Calculated properties

rhombohedral Ru$_4$GeSi$_3$ (space group R3), neutral ruthenium vacancy defect (next to 1 Ge, 6 Ru and 6 Si), 32-atom cell
functional: PBEsol
average outward displacement of the defect's nearest neighbors: -0.058 Å
maximum host-atom displacement Δr$_{max}$: 0.193 Å

trigonal In$_3$AlN$_4$ (space group P3m1), neutral indium vacancy defect (site 1 of 3), 32-atom cell
functional: PBE
average outward displacement of the defect's nearest neighbors: 0.194 Å
maximum host-atom displacement Δr$_{max}$: 0.348 Å

orthorhombic Al$_3$BN$_4$ (space group Cmc2$_1$), neutral boron vacancy defect, 32-atom cell
functional: r2SCAN
average outward displacement of the defect's nearest neighbors: 0.296 Å
maximum host-atom displacement Δr$_{max}$: 0.355 Å

HfTi2N3 (space group P-3m1), neutral N vacancy (next to 3 Hf and 3 Ti), 24-atom cell
functional: PBEsol
average outward displacement of the defect's nearest neighbors: 0.040 Å
maximum host-atom displacement Δr$_{max}$: 0.068 Å

2H beta-GaSe, neutral selenium vacancy defect, 32-atom cell
functional: PBE+D3(BJ)
average outward displacement of the defect's nearest neighbors: -0.206 Å
maximum host-atom displacement Δr$_{max}$: 0.211 Å

monoclinic MgZn$_3$O$_4$ (space group Pm), neutral zinc vacancy defect (site 3 of 3), 32-atom cell
functional: PBE
average outward displacement of the defect's nearest neighbors: 0.220 Å
maximum host-atom displacement Δr$_{max}$: 0.243 Å

monoclinic HfZrO$_4$ (space group Pc), neutral oxygen vacancy defect (site 1 of 4), 24-atom cell
functional: r2SCAN
average outward displacement of the defect's nearest neighbors: 0.009 Å
maximum host-atom displacement Δr$_{max}$: 0.080 Å

rhombohedral In$_5$Sn (space group R32), neutral indium vacancy defect (next to 10 In and 2 Sn), under +2% of biaxial strain in the (0001) plane, 24-atom cell
functional: PBEsol
average outward displacement of the defect's nearest neighbors: -0.051 Å
maximum host-atom displacement Δr$_{max}$: 0.138 Å

A-La$_2$O$_3$, neutral oxygen vacancy defect (4-fold site), 30-atom cell
functional: PBEsol
average outward displacement of the defect's nearest neighbors: 0.070 Å
maximum host-atom displacement Δr$_{max}$: 0.119 Å

tetragonal In$_4$P$_2$AsSb (space group P$\bar{4}$m2), neutral antimony on the arsenic site, under -0.75% of biaxial strain in the (001) plane, 32-atom cell
functional: PBEsol
average outward displacement of the defect's nearest neighbors: 0.123 Å
maximum host-atom displacement Δr$_{max}$: 0.124 Å

gamma-brass Ir$_2$Zn$_{11}$, neutral zinc vacancy defect (12-fold site), 26-atom cell
functional: PBEsol
average outward displacement of the defect's nearest neighbors: -0.099 Å
maximum host-atom displacement Δr$_{max}$: 0.258 Å

trigonal W$_2$Mo$_2$S$_5$Se$_3$ (space group P3m1), neutral tungsten vacancy defect (next to 6 S), 36-atom cell
functional: r2SCAN+D3(BJ)
average outward displacement of the defect's nearest neighbors: 0.031 Å
maximum host-atom displacement Δr$_{max}$: 0.315 Å